DFT results

monoclinic Nd2MnTiO6 (P21/c) by r²SCAN (remark: 4f moments left out) → maximum local magnetic moment 4.08 μ_B, magnetisation μ0M 0.00 T, ferromagnetic stabilization energy relative to the lowest competing magnetic order -8 meV per magnetic atom
monoclinic ZrRuO4 (P21/c) by r²SCAN → maximum local magnetic moment 0.55 μ_B, magnetisation μ0M 0.00 T, ferromagnetic stabilization energy relative to the lowest competing magnetic order -33 meV per magnetic atom
monoclinic SrW3 (P21/m) by r²SCAN → maximum local magnetic moment 0.19 μ_B, magnetisation μ0M 0.00 T, Fermi-level spin polarization magnitude 0.00 %, ferromagnetic stabilization energy relative to the lowest competing magnetic order -23 meV per magnetic atom
rhombohedral Ca3ZnCoO6 (R-3c) by r2SCAN+U → maximum local magnetic moment 0.96 μ_B, magnetisation μ0M 0.00 T, ferromagnetic stabilization energy relative to the lowest competing magnetic order -1 meV per magnetic atom
Mg11Ni2Mn7Ge10O40 (R-3m) by r2SCAN+U → maximum local magnetic moment 4.20 μ_B, magnetisation μ0M 0.00 T, ferromagnetic stabilization energy relative to the lowest competing magnetic order -47 meV per magnetic atom
tetragonal BaCrAs (P4/nmm) by r2SCAN+rVV10 → maximum local magnetic moment 3.71 μ_B, magnetisation μ0M 0.00 T, Fermi-level spin polarization magnitude 0.00 %, ferromagnetic stabilization energy relative to the lowest competing magnetic order -363 meV per magnetic atom
monoclinic RuNbO5 (C2) by r2SCAN+rVV10 → maximum local magnetic moment 1.17 μ_B, magnetisation μ0M 0.00 T, ferromagnetic stabilization energy relative to the lowest competing magnetic order -200 meV per magnetic atom
La2YRuO6 (P21/c) by r²SCAN (remark: the magnetic order is undecided) → maximum local magnetic moment 0.66 μ_B, magnetisation μ0M 0.08 T, ferromagnetic stabilization energy relative to the lowest competing magnetic order 0.0 meV per magnetic atom
monoclinic BaNi2Cl6 (P21/c) by r2SCAN+U → maximum local magnetic moment 1.68 μ_B, magnetisation μ0M 0.00 T, ferromagnetic stabilization energy relative to the lowest competing magnetic order -1 meV per magnetic atom
trigonal Ti8Si (P-3m1) by r²SCAN (remark: the magnetic order is undecided) → maximum local magnetic moment 0.60 μ_B, magnetisation μ0M 0.00 T, Fermi-level spin polarization magnitude 0.00 %
tetragonal Ni2O(PO4) (I41/amd) by r2SCAN+U → maximum local magnetic moment 1.47 μ_B, magnetisation μ0M 0.42 T, Fermi-level spin polarization magnitude 100 %, ferromagnetic stabilization energy relative to the lowest competing magnetic order 6 meV per magnetic atom
triclinic TiGeNbTe4 (P-1) by r2SCAN+rVV10 → maximum local magnetic moment 0.37 μ_B, magnetisation μ0M 0.00 T, Fermi-level spin polarization magnitude 0.00 %, ferromagnetic stabilization energy relative to the lowest competing magnetic order -6 meV per magnetic atom
tetragonal MgMn2GaGe2 (P4mm) by r²SCAN → maximum local magnetic moment 3.54 μ_B, magnetisation μ0M 0.00 T, Fermi-level spin polarization magnitude 0.00 %, ferromagnetic stabilization energy relative to the lowest competing magnetic order -36 meV per magnetic atom
monoclinic TiTa2AgZnSn2Ge (C2) by r²SCAN (remark: the magnetic order is undecided) → maximum local magnetic moment 0.49 μ_B, magnetisation μ0M 0.00 T, Fermi-level spin polarization magnitude 0.00 %, ferromagnetic stabilization energy relative to the lowest competing magnetic order -2 meV per magnetic atom
Ca2MgMn2P2O2 (I4/mmm) by r²SCAN → maximum local magnetic moment 3.95 μ_B, magnetisation μ0M 0.74 T
monoclinic Fe2VO5 (C2/c) by r2SCAN+U → maximum local magnetic moment 3.96 μ_B, magnetisation μ0M 0.00 T, ferromagnetic stabilization energy relative to the lowest competing magnetic order -71.3 meV per magnetic atom